Calculations on an ordered monolayer of the sulfonic acid C4H10O3S (R-SO3H → RSO3* + ½ H2, R = butyl) on clean Cu(100) with r2SCAN+rVV10 on rev-vdW-DF2 geometries (remark: this kind of calculation missed its lab check) yield a grafting density giving the lowest per-molecule energy (of 3.94, 4.51 and 5.26) of 4.51 molecules/nm².
Calculations on the reaction (CH3)2NNH2* → N(CH3)2* + NH2* on Mo(110) precovered with 2.3 (Cp) per nm² (1.75 nm² cell) with harmonic transition-state theory on optB88-vdW//rev-vdW-DF2 (remark: the same calculation in rev-vdW-DF2 missed its lab check on clean surfaces' barriers; any barrier to entering the layer is left out; may be too fast, as any rise to the separated fragments isn't counted) yield a log10 of the reactive sticking coefficient at 300 °C, neglecting site blocking by the layer of 0.0.
Calculations on one V atom on substrate-free graphene with a V_6 hole (one C6 ring removed) and one F attached to each of its 6 rim atoms with HSE06+rVV10 on r2SCAN+rVV10 geometries (remark: not checked against measurements; a trap on the path costs more to leave; leaving the opening costs more) yield a ΔE‡ for passage through the sheet, relative to the landing site of 0.50 eV.
Calculations on the intermediate in the aqueous cleavage of the Si-O bond of SiH(SiH3)2-OH (a cluster model of silicon) by F⁻ (3 further explicit waters, etchant at 1 mol/L, associative path; at this point: adduct) with ωB97M-V/SMD//B3LYP-D4 yield a Si(central)–O(leaving) Wiberg index of 0.53 and a Si–F Wiberg index for the newly created bond of 0.31.
Calculations on the gas-phase dissociative ionization e⁻ + Si(CH2tBu)Cl3 → Si(CH2tBu)Cl2 + Cl⁺ + 2 e⁻ with CCSD(T)//ωB97X-D3(BJ) (remark: not checked against measurements) yield a thermodynamic threshold (T = 0 K) of 17.65 eV.
With LAK with a full core hole on r2SCAN geometries, we obtain for an O atom (neighbours Ga at 1.81 Å (which has 4 O), Ga at 1.92 Å (5 O), Zn at 2.02 Å (4 O)) in amorphous Ga-Zn oxide (Ga:Zn = 5:1) (defect-free, quenched sample 5, 1 eV broadening, energy scale calibrated to ZnO's measured peak) (remark: such values missed their lab check; a learned potential made the glass) an oxygen K-edge photoabsorption onset (defined by σ reaching 0.25 Mb) of 532.10 eV, a center of gravity of the O K-edge absorption from 528 to 548 eV of 538.80 eV, an energy of the 1st of 3 peaks in the oxygen K-edge X-ray absorption spectrum of 534.4 eV, an energy position of oxygen K-edge XANES peak 2 of 3 of 540.2 eV and an oxygen K-edge NEXAFS peak position (3rd peak out of 3) of 543.9 eV.
Calculations on an O atom (bonded to 3 Ga; 2.97 Å from the defect) at an O vacancy holding two H (charge 0; as two H on metals; the missing O was bonded to 2 Ga and 2 Zn; nearest metals Ga at 2.2 Å, Ga at 2.4 Å, Zn at 2.5 Å, Zn at 2.6 Å and Ga at 3.6 Å) in amorphous Ga-Zn-O with Ga:Zn = 2:1 with HSE06 on r2SCAN geometries (remark: such values missed their lab check; a learned potential made the glass; the sign means little, as η is near 1) yield an electric quadrupole coupling constant C_Q of the O-17 nucleus of 4.87 MHz.
With r2SCAN+rVV10, we obtain for an O atom (bonded to C, and to Al of the surface) of intact adsorbed acetylacetone (enol) on AlN(0001), with three F for every four top Al atoms (coverage 1.00 per nm²) (remark: the slab has an unscreened polarization field; a bond of the surface opens) a d_O-C of 1.27 Å, an adsorbate–substrate bond distance d(O–Al) of 1.77 Å and a height above the topmost non-hydrogen atom of the adsorbate-free surface of -0.1 Å.
Calculations on Ru(CH2CHCHCH2)(CO)3(a) → Ru(CH2CHCHCH)(CO)3(a) + H(a) on the Ru(0001) surface with a preadsorbed oxygen density of 10.1 atoms/nm² (1.59 nm² surface supercell) with r2SCAN+rVV10//rev-vdW-DF2 (remark: the same calculation in rev-vdW-DF2 missed its lab check on clean surfaces' barriers) yield an apparent activation barrier, referenced to the gas-phase reactant of -1.23 eV and a transition-state destabilisation relative to the clean surface, both energies referenced to the gas (positive = less stable) of 3.36 eV.
With PBEsol ΔSCF on HSE06 geometries, we obtain for an O atom (bonded to 2 Al at 1.69 to 1.82 Å and 1 Ga at 1.84 Å; 3.2 Å from the defect's centre; 0.1 Å into the amorphous Al2O3 from the interface) at an O vacancy with added F (charge +1; 0.7 Å into the amorphous Al2O3 from the interface) in a stack of amorphous InGaZnO4 with an amorphous Al2O3 overlayer (remark: atoms' shifts narrowly missed their lab check; one small model of the interface; includes a wider rearrangement of the stack) a ΔE_B(O 1s) referenced to the average line position inside the a-Al2O3 layer without the defect of 0.08 eV, an O 1s initial-state shift with respect to the average binding energy in the interior of the amorphous Al2O3 without the defect of 0.23 eV and a final-state shift ΔE_FS(O 1s) vs. the mean line inside a-Al2O3 without the defect of -0.15 eV.
With r2SCAN+rVV10, we obtain for an N atom (in a molecule with no bond to the surface; bonded to C and W; one of 2 alike) of intact adsorbed W(NtBu)2(NMe2)2 on hydroxylated α-Al2O3(0001) (15.3 bridging OH/nm²) (adsorbate coverage of 0.73 per nm²) a d_N-C of 1.44 Å, a d_N-W of 1.77 Å and a height above the topmost non-hydrogen atom of the adsorbate-free surface of 4.3 Å.
With HSE06-D3(BJ)//r2SCAN+rVV10, we obtain for the etch step (*O)SiF3 + HCl(g) → *OH + SiClF3(g) (HCl breaking the last Si-O back bond; once the site has reacted with 2 HF) on amorphous SiO2 with 1.4 free OH per nm² (at the Si that starts bonded to F at 1.56, F at 1.57, F at 1.58 and O at 1.59 Å, whose 1.59 Å bond breaks, 1.45 nm² cell) (remark: not checked against measurements; one patch of a glass that a learned potential made; one site of one small amorphous model; the surface is metastable, as it has a lower form) an energy of adsorption before reaction (negative = favourable) of -0.24 eV, a ΣE(isolated products) − ΣE(isolated reactants) of 0.58 eV, a ΔE_r for the most favorable site identified (isolated reactants → isolated products) of 0.45 eV, a ΔE_rxn from isolated reactants to adsorbed products (before desorption) of 0.14 eV and an energy required to desorb the volatile reaction product of 0.44 eV.
Calculations on rock-salt AlN co-doped with 16.7 at.% Mg and 16.7 at.% Ge (cation basis) (fully relaxed Al32Mg8Ge8N48 supercell, one special quasi-random structure) with HSE06 on r2SCAN+rVV10 geometries (remark: not checked against measurements) yield a VBM relative to wurtzite, aligned at the anions of -0.16 eV and a ΔE_c relative to wurtzite (anion-aligned) of 0.09 eV.
With DFT (r2SCAN), we obtain for an O atom (neighbours Zn at 1.96 Å (which has 4 O), In at 2.11 Å (5 O), In at 2.17 Å (4 O), In at 2.37 Å (6 O); 2.52 Å from the defect) at an O vacancy (charge +2; the missing O was bonded to 4 In; nearest metals In at 2.2 Å, In at 2.3 Å, In at 2.4 Å, In at 2.8 Å and Zn at 3.2 Å) in amorphous In-Zn-O with In:Zn = 1:1 (remark: such values missed their lab check; a learned potential made the glass) an electric quadrupole coupling constant C_Q of the O-17 nucleus of -2.76 MHz and a quadrupolar asymmetry of 0.62.
With hybrid DFT (HSE06), we obtain for B-site Fe substitutional in a freestanding hexagonal BN sheet (remark: the conduction band edge is a weakly bound state; such values missed their lab check) an E_c − ε(+/0) of 6.05 eV and an E_c − ε(0/−) of 2.04 eV.
With DFT (r2SCAN), we obtain for amorphous Ru50Ti50 with one Ru atom replaced by V (averaged over the different sites) (remark: this method missed its lab check; a learned potential made the glass; sites were chosen for an easy hop of the host's atom) an activation energy of the vacancy hop relative to that of Ru itself (difference in barriers minus vacancy binding) of 0.02 eV.